Simulation summary

CsBe4P3 in P4/mmm was studied in LDA (remark: doubtful: it includes the strain energy of another functional's geometry), where its ΔEf equals -0.4 eV/atom. AuAg3 in I4/mmm (-1% (001) biaxial strain) was studied in PBEsol, where its volume equals 17 Å^3/atom. Within MACE-MPA-0 (machine-learned potential), CuZr3N4 in I4/mmm is found to have a minimum optical phonon frequency ω_min at the Γ point (imaginary modes negative) of -136.1 cm-1. Within SevenNet-l3i5 (machine-learned potential), BaFeTeO6 in P312 is found to have a volume of 16 Å^3/atom. Within r²SCAN, CuSn2 in Fm-3m is found to have a calculated Eg of 0.0 eV. Within PBEsol, CaMgW2O8 in I-4 is found to have a ΔEf of -2.5 eV/atom. double perovskite Ba2HoSbO6 (-4.5% (001) biaxial strain) was studied in rVV10+U (remark: not the ground state), where its calculated Eg equals 4.4 eV. Mo5Ru3 in Cmmm was studied in PBEsol, where its minimum optical phonon frequency ω_min at the Γ point (imaginary modes negative) equals -52.77 cm-1. Mo4MgGeC2 in P-6m2 was studied in r²SCAN, where its volume equals 14 Å^3/atom. Within LDA, Mg4ZnHgO6 in C2/m is found to have a calculated Eg of 1.2 eV. Mo4S3SeTe4 in P3m1 was studied in rVV10, where its volume equals 23 Å^3/atom. PdAl3 in P2_1/m was studied in LDA, where its volume equals 15 Å^3/atom. Y3Zr2N4 in P-3m1 was studied in LAK, where its volume equals 16 Å^3/atom. CsAcF4 in P4/mmm was studied in HSEsol, where its calculated lowest direct bandgap equals 8.175 eV. SrTaO3 in Imma was studied in HSEsol, where its calculated Eg equals 0.0 eV. Within r²SCAN, MgAg2SnSe4 in I-42m (+0.5% biaxial strain in the (100) plane) is found to have a total energy per atom referenced to zero strain of 0.155 meV atom⁻¹ and an average in-plane normal stress (+ tensile, − compressive) of 0.180 GPa. Zr2S in Cmcm was studied in GFN1-xTB (tight binding), where its volume equals 25 Å^3/atom. In2Al3AsBi4 in R3m was studied in r2SCAN+SOC, where its density of states within about 0.2 eV of the Fermi energy equals 0.070 states/eV per atom. ScAlN2 in C2/m (uniaxially strained by +2% along [100], zero transverse strain) was studied in B3PW91, where its calculated lowest direct bandgap equals 3.124 eV. Within r2SCAN+rVV10, Cs3AgTe in P63/m (-1% uniaxial strain along [0001]) (remark: doubtful) is found to have a density of states within about 0.2 eV of the Fermi energy of 0.351 states/eV per atom. Within r2SCAN+rVV10, Sc3SiN in P4/mbm is found to have a volume of 16 Å^3/atom. Within PBEsol, ZrSiN2O in Cc (remark: doubtful) is found to have a hole effective mass (harmonic mean over directions) of 1.897 m0. Within MACE-MPA-0+D3(BJ) (machine-learned potential), InGaAl3P5 in Imm2 (biaxially strained by +1% in the (001) plane, cell otherwise fixed) is found to have a total energy per atom referenced to zero strain of 2.621 meV atom⁻¹ and an average in-plane normal stress (+ tensile, − compressive) of 1.942 GPa. MgCuAl in Cmcm was studied in EAM (force field) (remark: without LO-TO splitting), where its maximum zone-center phonon frequency (no LO-TO splitting) equals 337 cm-1. Within PET-MAD-S 1.6 (machine-learned potential), YLu3C2F4 in Cm is found to have a minimum optical phonon frequency ω_min at the Γ point (imaginary modes negative) of 95.34 cm-1. Within PET-MAD-S 1.6 (machine-learned potential), GaVO4 in I-4 is found to have a minimum optical phonon frequency ω_min at the Γ point (imaginary modes negative) of 91.70 cm-1. Within HSE06, Sr4N2HCl in R-3m is found to have a minimum optical phonon frequency ω_min at the Γ point (imaginary modes negative) of 41.82 cm-1. VBiO5 in C2/c was studied in PBEsol (remark: without LO-TO splitting), where its maximum zone-center phonon frequency (no LO-TO splitting) equals 881 cm-1. Hg7STe6 in R-3m was studied in r2SCAN+SOC (remark: doubtful), where its density of states within about 0.4 eV of the Fermi energy equals 0.465 states/eV per atom. Within r2SCAN+rVV10, tetragonal Mn3Ge in I4/mmm (remark: not the ground state; doubtful) is found to have a volume of 14 Å^3/atom. Within r2SCAN+rVV10, CoIr3Sb4S4 in R3 is found to have a hole effective mass (harmonic mean over directions) of 0.484 m0. Within SevenNet-l3i5 (machine-learned potential), ScTlSSe in P-6m2 (remark: without LO-TO splitting) is found to have a maximum zone-center phonon frequency (no LO-TO splitting) of 312 cm-1.